| crystal | symmetry | theory | remark | me* [m_0] |
|---|---|---|---|---|
| ScAlO₃ | R32, No. 155 | PBE | doubtful | 1.91 |